Calculated properties

When an In atom (bonded to 6 O; 2.58 Å from the defect) at interstitial H (charge +1; as a hydroxyl; nearest metals In at 2.6 Å, In at 2.6 Å, Ga at 2.6 Å, Ga at 2.7 Å and In at 3.0 Å) in amorphous In-Ga-Zn oxide (In:Ga:Zn = 3:2:1) is calculated with HSE06 on r2SCAN geometries (remark: such values missed their lab check, which had only other elements; a learned potential made the glass), the quadrupole coupling C_Q of ¹¹⁵In is -222 MHz.
We ran r2SCAN on an In atom (bonded to 4 O; 3.35 Å from the defect) at interstitial H (charge -1; as a hydroxyl; nearest metals Zn at 2.5 Å, In at 2.7 Å, In at 2.8 Å, In at 3.0 Å and Zn at 3.1 Å) in a-In–Ga–Zn–O with cation ratio In:Ga:Zn = 2:1:2 (remark: such values missed their lab check, which had only other elements; a learned potential made the glass; metals trap two of the electrons, and in HSE06 such forms are almost never as stable as charge +1; includes a lasting rearrangement of the glass) and found that its quadrupole coupling C_Q of ¹¹⁵In is 196 MHz and its field-gradient asymmetry η is 0.41.
We ran HSE06 on r2SCAN geometries on an In atom (bonded to 6 O; 3.53 Å from the defect) at interstitial H (charge -1; as H on metal; nearest metals Zn at 1.6 Å, In at 1.9 Å, Zn at 2.5 Å, Ga at 3.5 Å and Ga at 3.5 Å) in amorphous InGaZnO4 (remark: such values missed their lab check, which had only other elements; a learned potential made the glass; usually not the lowest form at this charge) and found that its quadrupole coupling C_Q of ¹¹⁵In is 239 MHz.
When an In atom (bonded to 5 O; to 6 O without the defect; 2.64 Å from the defect) at an O vacancy holding one H (charge +1; as H on metal; the missing O was bonded to 1 In and 3 Zn; nearest metals Zn at 2.0 Å, Zn at 2.2 Å, In at 2.6 Å, Zn at 2.7 Å and Zn at 3.2 Å) in amorphous In-Zn oxide (In:Zn = 1:5) is calculated with HSE06 on r2SCAN geometries (remark: such values missed their lab check, which had only other elements; a learned potential made the glass), the quadrupole coupling C_Q of ¹¹⁵In is 304 MHz.
We ran r2SCAN on an In atom (bonded to 6 O; to 5 O without the defect; 2.61 Å from the defect) at an O vacancy holding two H (charge +2; as one H on metal and a hydroxyl; the missing O was bonded to 2 In and 2 Ga; nearest metals Ga at 1.8 Å, Ga at 1.9 Å, In at 2.7 Å, In at 3.2 Å and Ga at 3.5 Å) in In-Ga-O in the amorphous phase (In:Ga at. ratio 2:1) (remark: such values missed their lab check, which had only other elements; a learned potential made the glass; includes a lasting rearrangement of the glass) and found that its quadrupole coupling C_Q of ¹¹⁵In is 186 MHz and its field-gradient asymmetry η is 0.32.
When an In atom (bonded to 6 O; 3.36 Å from the defect) at interstitial H (charge -1; as H on metal; nearest metals In at 1.8 Å, Ga at 1.9 Å, Ga at 2.6 Å, In at 2.7 Å and Ga at 3.2 Å) in In-Ga-O in the amorphous phase (In:Ga at. ratio 1:2) is calculated with LAK on r2SCAN geometries (remark: such values missed their lab check, which had only other elements; a learned potential made the glass; usually not the lowest form at this charge), the quadrupole coupling C_Q of ¹¹⁵In is -235 MHz.
When an In atom (with a share of the trapped electrons; neighbours O at 2.04, 2.23, 2.25, 2.37 and 2.39 Å; nearest metal In at 2.87 Å; 1.96 Å from the defect) at an O vacancy (charge 0; the missing O was bonded to 3 In and 1 Ga; nearest metals In at 1.8 Å, In at 2.0 Å, Ga at 2.1 Å, In at 2.7 Å and Ga at 3.7 Å) in In-Ga-O in the amorphous phase (In:Ga at. ratio 3:1) is calculated with r2SCAN (remark: such values missed their lab check, which had only other elements; a learned potential made the glass; it may ionize in a larger cell), the quadrupole coupling C_Q of ¹¹⁵In is -279 MHz and the field-gradient asymmetry η is 0.54.
When an In atom (bonded to 6 O; 3.87 Å from the defect) at an O vacancy with one H 4.1 Å away (charge -1; as H on metal; the missing O was bonded to 2 In and 2 Zn; the metals nearest to the vacant site are Zn at 1.6 Å, In at 1.8 Å, In at 2.5 Å, In at 3.1 Å and Zn at 3.3 Å) in In-Zn-O in the amorphous phase (In:Zn at. ratio 1:1) is calculated with LAK on r2SCAN geometries (remark: such values missed their lab check, which had only other elements; a learned potential made the glass; metals trap two of the electrons, and in HSE06 such forms are almost never as stable as charge +1), the quadrupole coupling C_Q of ¹¹⁵In is 194 MHz.
When an In atom (bonded to 5 O; 3.76 Å from the defect) at an O vacancy (charge +2; the missing O was bonded to 2 In and 1 Ga; nearest metals Ga at 2.1 Å, In at 2.2 Å, In at 2.3 Å, In at 3.2 Å and Zn at 3.3 Å) in a-In–Ga–Zn–O with cation ratio In:Ga:Zn = 3:1:1 is calculated with LAK on r2SCAN geometries (remark: such values missed their lab check, which had only other elements; a learned potential made the glass; includes a lasting rearrangement of the glass), the quadrupole coupling C_Q of ¹¹⁵In is -293 MHz.
We ran LAK on r2SCAN geometries on an In atom (bonded to 6 O; 3.99 Å from the defect) at an O vacancy holding one H (charge -1; as H on metal; the missing O was bonded to 3 In and 1 Zn; nearest metals In at 2.2 Å, In at 2.2 Å, Zn at 2.3 Å, In at 2.3 Å and In at 3.1 Å) in In-Zn-O in the amorphous phase (In:Zn at. ratio 1:2) (remark: such values missed their lab check, which had only other elements; a learned potential made the glass; it may ionize in a larger cell; metals trap two of the electrons, and in HSE06 such forms are almost never as stable as charge +1) and found that its quadrupole coupling C_Q of ¹¹⁵In is -171 MHz.
When an In atom (bonded to 5 O; to 6 O without the defect; 2.72 Å from the defect) at an O vacancy holding one H (charge +1; as H on metal; the missing O was bonded to 1 In, 1 Ga and 1 Zn; nearest metals Ga at 2.1 Å, Zn at 2.1 Å, In at 2.7 Å, Ga at 2.7 Å and Zn at 3.1 Å) in a-In–Ga–Zn–O with cation ratio In:Ga:Zn = 1:4:1 is calculated with r2SCAN (remark: such values missed their lab check, which had only other elements; a learned potential made the glass), the quadrupole coupling C_Q of ¹¹⁵In is 208 MHz and the field-gradient asymmetry η is 0.48.
When an In atom (bonded to 5 O; 3.08 Å from the defect) at interstitial H (charge -1; as H on metal; nearest metals In at 1.8 Å, In at 2.0 Å, In at 2.9 Å, In at 3.1 Å and In at 3.1 Å) in amorphous form of In2O3 is calculated with HSE06 on r2SCAN geometries (remark: such values missed their lab check, which had only other elements; a learned potential made the glass; usually not the lowest form at this charge; includes a lasting rearrangement of the glass), the quadrupole coupling C_Q of ¹¹⁵In is 288 MHz.